Simulation summary

NdAlB4 in Cmmm
functional: r²SCAN
density: 5.45 g/cm³
energy above competing phases: 85 meV/atom
states at Fermi level: 0.13 per eV per atom

Pt4GeAs7 in R3
functional: r²SCAN
volume: 18 Å³ per atom

LaY(BO3)2 in Pmc21
functional: r²SCAN
calculated band gap: 5.0 eV

LiCu4As2 in R-3m
functional: r²SCAN
net magnetic moment: 0.0 μB per atom

LiMg4RhF12 in P21212
functional: r²SCAN
formation energy: -3.3 eV per atom

Cu2SiO3 in P63/mmc, (11-21) surface
functional: r²SCAN
remark: perhaps lowered by a distortion
surface energy: 0.7 J/m²

Lu4Co7Ga in R-3m
functional: r²SCAN
formation energy: -0.3 eV per atom

ThGe2 in Cmcm, (021) surface
functional: r²SCAN
adsorption energy of whole H2 in r2SCAN: -0.15 eV

LaNiSnH2 in P63/mmc
functional: r²SCAN
bulk modulus: 88 GPa

moncheite (PtTe2)
functional: r2SCAN+D4
exfoliation energy: 23.2 meV/Å²

BaNb4O6 in P4/mmm
functional: r²SCAN
bulk modulus: 203 GPa

Ni3Al2Si3 in R3m
functional: r²SCAN
net magnetic moment: 0.0 μB per atom

Ga16Sn7RuO40 in P1
functional: r2SCANh
density: 5.89 g/cm³

Nd3SbSe3 in R3c
functional: r²SCAN
remark: 4f levels left out
calculated least direct gap: 0.71 eV
calculated band gap with spin-orbit coupling: 0.63 eV

(NF4)(AsF6) in P4/n
functional: rev-vdW-DF2
calculated least direct gap: 3.74 eV

TaPd10Cu4 in C2/m
functional: r²SCAN
density: 11.64 g/cm³
energy above competing phases: 105 meV/atom
cohesive energy: 4.44 eV/atom
states at Fermi level: 0.74 per eV per atom